DFT results

non-SCC DFTB (tight binding) gives 19H-SiC (space group P3m1) (+2% biaxial strain in the (10-10) plane) a strain energy of 11.67 meV atom⁻¹ and a mean biaxial stress (tension positive) of 8.039 GPa. DFT (PBEsol) predicts that rutile MgF2 (space group P42/mnm, No. 136) ((001)-plane biaxial strain: -1%) has a strain energy of 1.690 meV atom⁻¹ and a mean biaxial stress (tension positive) of -1.942 GPa. DFT (r2SCAN) gives GaAlP2 (space group P-4m2, No. 115) ((001)-plane biaxial strain: +1%) a strain energy of 1.732 meV atom⁻¹ and a mean biaxial stress (tension positive) of 1.393 GPa. DFT (PBE) gives Sn2SSe (space group Pmm2, No. 25) ((001)-plane biaxial strain: +2%) a strain energy of 5.533 meV atom⁻¹ and a mean biaxial stress (tension positive) of 1.686 GPa. PET-OMat-S (machine-learned potential) predicts that FePtNi2 (space group Pmma) (+2.4% uniaxial strain along [100], other dimensions held) has a strain energy of 7.128 meV atom⁻¹ and a tension-positive uniaxial stress of 7.371 GPa. rigid-ion Morse (force field) gives ZrTiO4 (space group I-4m2) (-3% biaxial strain in the (001) plane, other dimensions held) a strain energy of 42.96 meV atom⁻¹ and a mean biaxial stress (tension positive) of -19.32 GPa. DFT (PBEsol) predicts that K2ClBr (space group R-3m, No. 166) ((0001)-plane biaxial strain: -0.5%) has a strain energy of 0.162 meV atom⁻¹ and a mean biaxial stress (tension positive) of -0.121 GPa. Tersoff (force field) gives Si2C3 (space group I-4m2, No. 119) (+2.4% [001] uniaxial strain, lateral dimensions fixed) a strain energy of 7.511 meV atom⁻¹ and a tension-positive uniaxial stress of 10.49 GPa. rev-vdW-DF2 gives WMoS2Se2 (space group Pm, No. 6) ((001)-plane biaxial strain: +1%) (remark: doubtful: it includes the strain energy of another functional's geometry) a strain energy of -2.642 meV atom⁻¹. DFT (PBE) gives Ba2TiSnO6 (space group Pmm2) (+1% biaxial strain in the (001) plane) a strain energy of 2.177 meV atom⁻¹ and a mean biaxial stress (tension positive) of 2.670 GPa. MACE-MPA-0 (machine-learned potential) gives Mn2ZnTe3 (space group P-3m1, No. 164) (uniaxially strained by -0.5% along [0001]) a strain energy of 0.104 meV atom⁻¹ and a tension-positive uniaxial stress of -0.274 GPa. PET-MAD-S 1.6+D3(BJ) (machine-learned potential) predicts that In2GaAlN4 (space group P3m1) (-2.4% uniaxial strain along [0001]) has a strain energy of 6.327 meV atom⁻¹ and a tension-positive uniaxial stress of -6.388 GPa.